Calculated properties

Within DFT (r2SCAN), an O atom (bonded to 1 In and 2 Ga; 3.01 Å from the defect) at an O vacancy holding one H (charge +1; as H on metal; the missing O was bonded to 1 In, 1 Ga and 2 Zn; nearest metals Ga at 1.9 Å, Zn at 2.4 Å, Zn at 2.5 Å, In at 2.8 Å and Ga at 3.3 Å) in amorphous InGaZnO4 cooled from the melt at 270 K/ps (remark: such values missed their lab check; a learned potential made the glass) is found to have a ¹⁷O quadrupolar coupling constant C_Q of 5.09 MHz and an asymmetry parameter η of the electric field gradient tensor of 0.57.